Task: estimate the r²SCAN+rVV10 result for the tetragonal TaAs(103)/monoclinic Cu2SiSe3(010) interface (remark: this method failed a lab check: work of separation).
Answer: separation work 0.715 J/m^2

Q: What does r²SCAN+rVV10 give for P-3m1 MgI2(0001) on P42/mnm GeO2(100)?
A: The separation work is 0.194 J/m^2, the shortest nearest-neighbor distance across the interface is 3.26 Å and the interfacial dipole shift is -0.140 eV.

Q: What does r²SCAN+rVV10 give for the rhombohedral CaCN2(01-12)/cubic Si(110) interface, fit 2?
A: The separation work is 1.11 J/m^2, the shortest nearest-neighbor distance across the interface is 2.00 Å and the interfacial dipole shift is -3.16 eV.

Task: estimate the r²SCAN+rVV10 with HSE06 band edges result for a film of anti-PbCl2-type Cs2S(100) on cubic Sc4C3(100).
Answer: VBO (Cs2S relative to Sc4C3) -1.65 eV and CBO (Cs2S relative to Sc4C3) 0.599 eV

Task: estimate the r²SCAN+rVV10 with HSE06 band edges result for the hexagonal WC(10-10)/InSe(0001) (P6_3/mmc) interface (remark: this method failed a lab check: a barrier's change between two metals on one substrate).
Answer: electron barrier height 0.712 eV and hole barrier height 0.410 eV

Q: What does r²SCAN+rVV10 with HSE06 band edges give for Fm-3m Ir(111) on Fm-3m RbCl(100) (remark: this method failed a lab check: a barrier's change between two metals on one substrate)?
A: The electron barrier height is 2.94 eV and the hole barrier height is 3.36 eV.

Task: estimate the r²SCAN+rVV10 with HSE06 band edges result for the hexagonal Tm(0001)/rhombohedral AgScO2(01-12) interface (remark: this method failed a lab check: a barrier's change between two metals on one substrate; 4f levels left out).
Answer: electron barrier height 1.25 eV and hole barrier height 2.27 eV

Task: estimate the r²SCAN+rVV10 result for Cu3Au(111)/Ti-terminated Ti2GaC(0001) (211 MAX structure).
Answer: ideal work of separation (W_sep) 4.06 J/m^2, work of adhesion W_ad (at most 2γ_metal) 3.26 J/m^2, Young's contact angle 0 degrees and interfacial spacing d 2.11 Å

Q: What does r²SCAN+rVV10 give for Pnma Cr3C(010) on P-6m2 WC(11-20)?
A: The separation work is 6.06 J/m^2, the shortest nearest-neighbor distance across the interface is 1.93 Å and the ΔΦ (Cr3C relative to WC) is -0.145 eV.

Task: estimate the r²SCAN+rVV10 result for C2/m Nb6C5(11-1) on Cmcm BaPdS2(110).
Answer: shortest nearest-neighbor distance across the interface 2.47 Å and interfacial dipole shift 0.673 eV

Task: estimate the r²SCAN+rVV10 with HSE06 band edges result for a film of trigonal Li2ZrF6(10-10) on trigonal SiO2(10-11), fit 2.
Answer: VBO (Li2ZrF6 relative to SiO2) -1.11 eV and CBO (Li2ZrF6 relative to SiO2) 0.0134 eV

Task: estimate the HSE06 + spin-orbit coupling result for InAs/In0.875Al0.125P0.6875Sb0.3125 on GaSb(001).
Answer: CBO (In0.875Al0.125P0.6875Sb0.3125 relative to InAs) 0.584 eV, VBO (InAs relative to In0.875Al0.125P0.6875Sb0.3125) -0.127 eV, theoretical band gap E_g of InAs 0.263 eV and theoretical band gap E_g of In0.875Al0.125P0.6875Sb0.3125 0.720 eV